{"formula": "BaSnS2", "sg": "P2_1/c", "case": "(010)-oriented surface, 12.1 Å film", "xc": "DFT (r2SCAN)", "mean NN distance [Å]": 2.693, "extent of the slab's atomic coordinates along the surface normal [Å]": 9.223, "shortest interatomic distance [Å]": 2.515}
{"formula": "NiPt", "case": "film, in (100) orientation,, about 9 Å thick ({111} on the underlying cubic axes), with Pd for the outermost Pt", "xc": "DFT-PBE", "mean NN distance [Å]": 2.558, "vertical height h between the lowest and highest atoms [Å]": 6.677, "shortest interatomic distance between a substituted site and the remainder of the film [Å]": 2.617}
{"formula": "PtSeTe", "sg": "P3m1", "case": "sheet, 4 layers", "xc": "PBE+D3(BJ)", "mean NN distance [Å]": 2.606, "vertical height h between the lowest and highest atoms [Å]": 17.57, "average interlayer distance d [Å]": 4.962}
{"formula": "rock-salt RbBr", "sg": "Fm-3m", "case": "(001) surface, 13.6 Å film", "xc": "DFT-PBEsol", "mean NN distance [Å]": 3.400, "extent of the slab's atomic coordinates along the surface normal [Å]": 10.27, "shortest interatomic distance [Å]": 3.386}
{"formula": "TaSiC2", "sg": "P3m1", "case": "(11-20) surface, 9.7 Å film", "xc": "DFT-PBE", "mean NN distance [Å]": 1.922, "extent of the slab's atomic coordinates along the surface normal [Å]": 8.291, "shortest interatomic distance [Å]": 1.817}
{"formula": "CrB-type ZrNi", "case": "(010)-oriented surface, 14.8 Å film", "xc": "DFT-PBEsol", "mean NN distance [Å]": 2.607, "extent of the slab's atomic coordinates along the surface normal [Å]": 12.49, "shortest interatomic distance [Å]": 2.559}
{"formula": "LiCaN", "sg": "Pnma", "case": "(010)-oriented surface, 5.4 Å film", "xc": "DFT (r2SCAN)", "mean NN distance [Å]": 2.088, "extent of the slab's atomic coordinates along the surface normal [Å]": 3.689, "shortest interatomic distance [Å]": 1.902}
{"formula": "Mg2SnO4", "sg": "Pbam", "case": "(100) surface, 13.0 Å film", "xc": "DFT-PBE", "mean NN distance [Å]": 2.016, "extent of the slab's atomic coordinates along the surface normal [Å]": 12.54, "shortest interatomic distance [Å]": 1.953}
{"formula": "Pt3S2Se4", "sg": "Cm", "case": "(010)-oriented surface, 3.7 Å film", "xc": "DFT (LDA)", "mean NN distance [Å]": 2.284, "extent of the slab's atomic coordinates along the surface normal [Å]": 3.455, "shortest interatomic distance [Å]": 2.245}
{"formula": "NiSi", "sg": "Pmmn", "case": "(010)-oriented surface, 9.8 Å film", "xc": "DFT-PBEsol", "mean NN distance [Å]": 2.311, "extent of the slab's atomic coordinates along the surface normal [Å]": 8.194, "shortest interatomic distance [Å]": 2.264}
{"formula": "MoAlB MAB phase", "case": "(001)-oriented surface, 7.7 Å film", "xc": "DFT-PBEsol", "mean NN distance [Å]": 2.141, "extent of the slab's atomic coordinates along the surface normal [Å]": 6.427, "shortest interatomic distance [Å]": 1.744}
{"formula": "HfTiGeSi3", "sg": "C2", "case": "(100)-oriented surface, 4.3 Å film", "xc": "DFT-PBEsol", "mean NN distance [Å]": 2.494, "extent of the slab's atomic coordinates along the surface normal [Å]": 2.412, "shortest interatomic distance [Å]": 2.418}
{"formula": "SnSiO4", "sg": "P21/c", "case": "(010) surface, 6.8 Å film", "xc": "DFT-PBEsol", "mean NN distance [Å]": 1.786, "extent of the slab's atomic coordinates along the surface normal [Å]": 6.474, "shortest interatomic distance [Å]": 1.685}
{"formula": "CaZn2Sb2", "sg": "P-3m1", "case": "(10-11)-oriented surface, 10.4 Å film", "xc": "DFT-PBE", "mean NN distance [Å]": 2.759, "extent of the slab's atomic coordinates along the surface normal [Å]": 7.740, "shortest interatomic distance [Å]": 2.618}
{"formula": "CoFe", "sg": "R-3m", "case": "(11-20)-oriented surface, 6.4 Å film", "xc": "DFT-PBE", "mean NN distance [Å]": 2.427, "extent of the slab's atomic coordinates along the surface normal [Å]": 5.035, "shortest interatomic distance [Å]": 2.362}
{"formula": "InGa4PSb4", "sg": "Cm", "case": "(010)-oriented surface, 6.4 Å film", "xc": "DFT-PBEsol", "mean NN distance [Å]": 2.550, "extent of the slab's atomic coordinates along the surface normal [Å]": 5.049, "shortest interatomic distance [Å]": 2.324}